Computed values

We ran DFT-r2SCAN on Au2CaGe2 (I4/mmm) (at the lattice parameters of CaPd2Ge2) and found that its ⟨dNN⟩ is 2.604 Å and its average distance from the Au site to its 4 nearest neighbors is 2.548 Å.

When rock-salt lead(II) selenide (Fm-3m) (-3.6% [111] uniaxial strain, lateral dimensions fixed) is calculated with DFT-HSE06, the ⟨dNN⟩ is 3.049 Å, the minimum distance from Pb to its nearest neighbors is 3.049 Å and the longest Pb–neighbour distance in the first coordination sphere is 3.049 Å.